{"compound": "AlGeTe3", "space_group": "P-31m", "method": "r²SCAN+D3(BJ)", "remark": "doubtful", "conduction-band effective mass [m0]": 0.29}
{"compound": "Zr2CrZn", "space_group": "P4/mmm", "method": "GGA-PBEsol", "bulk elastic modulus [GPa]": 128}
{"compound": "ordered In2Te0.5S0.5", "space_group": "C2/m", "method": "HSE06 hybrid DFT", "remark": "doubtful: it includes the strain energy of another functional's geometry", "ΔEf [eV atom⁻¹]": -0.24}
{"compound": "ScCu4ZnAl2", "space_group": "P4/mmm", "system": "Sn_{Al} (8-fold site), 1 out of 8", "method": "r2SCAN meta-GGA", "electronic DOS in a window of about ±0.4 eV centered on the Fermi energy [states/eV per atom]": 0.358}
{"compound": "Pd2Sn", "space_group": "P-62m", "method": "PET-OMAD-S (machine-learned potential)", "C44 [GPa]": 59.08, "polycrystalline Poisson's ratio ν (Hill average)": 0.352}
{"compound": "InSnBi", "space_group": "F-43m", "system": "Hg_{In}, 1 out of 8", "method": "r2SCAN meta-GGA", "energy of substitution [eV]": 0.03}
{"compound": "IrAl3", "space_group": "P63/mmc", "system": "Hf substituting for Ir, 25% Hf", "method": "HSE06 hybrid DFT", "electronic DOS in a window of about ±0.4 eV centered on the Fermi energy [states/eV per atom]": 0.221}
{"compound": "dittmarite-type KH2CoPO5", "method": "PBEsol+DMFT", "highest long-lived on-site d-electron moment in the paramagnetic (PM) phase [Bohr magnetons]": 2.884, "maximum instantaneous local moment of a d shell [Bohr magnetons]": 2.904}
{"compound": "magnesium germanium nitride", "space_group": "I-42d", "method": "rMS-RPBEl", "hole eff. mass (directional harmonic avg.) [m0]": 0.567}
{"compound": "Sr2Au2Sb(010) surface", "space_group": "Immm", "system": "9.9 Å thick layer", "method": "GGA-PBEsol", "WF [eV]": 3.62}
{"compound": "TiTaMo2Al8", "space_group": "Imm2", "system": "neutral V_{Al} (next to 8 Al, 2 Mo, 1 Ta and 1 Ti), 36-atom cell, μi = μi(pure element)", "method": "GGA-PBEsol", "formation enthalpy [eV]": 1.39}
{"compound": "In5Al2P4Sb3", "space_group": "Cm", "system": "neutral V_{Sb} (next to 4 In), simulation box of 42 atoms", "method": "GAM", "calculated HOMO-LUMO gap [eV]": 0.000}